Calculated properties

tetragonal VMn2Co (space group P4/mmm, tetragonal) by r2SCAN meta-GGA -> free-carrier plasma frequency 3.93 eV, Fermi velocity v_F (rms) 3.71 ×10⁵ m/s, ρ_0 × λ 13.0 ×10⁻¹⁶ Ω m², min. plasma freq. 3.79 eV, largest principal plasma frequency 4.00 eV, figure of merit ρλ along the optimal transport axis 12.2 ×10⁻¹⁶ Ω m²
CoRh6Pt5 (space group Immm) by r2SCAN meta-GGA -> free-carrier plasma frequency 5.22 eV, Fermi velocity v_F (rms) 3.53 ×10⁵ m/s, ρ_0 × λ 7.11 ×10⁻¹⁶ Ω m², min. plasma freq. 5.16 eV, largest principal plasma frequency 5.29 eV, figure of merit ρλ along the optimal transport axis 6.85 ×10⁻¹⁶ Ω m²
BaPdPt2In4 (space group R-3m) by r2SCAN meta-GGA -> free-carrier plasma frequency 4.70 eV, Fermi velocity v_F (rms) 7.72 ×10⁵ m/s, ρ_0 × λ 18.9 ×10⁻¹⁶ Ω m², min. plasma freq. 2.31 eV, largest principal plasma frequency 5.52 eV, figure of merit ρλ along the optimal transport axis 14.1 ×10⁻¹⁶ Ω m²
tetragonal Ca2Ag6P5 (space group I4/mmm, tetragonal) by r2SCAN meta-GGA -> free-carrier plasma frequency 3.07 eV, Fermi velocity v_F (rms) 6.27 ×10⁵ m/s, ρ_0 × λ 34.0 ×10⁻¹⁶ Ω m², min. plasma freq. 2.59 eV, largest principal plasma frequency 3.29 eV, figure of merit ρλ along the optimal transport axis 30.5 ×10⁻¹⁶ Ω m²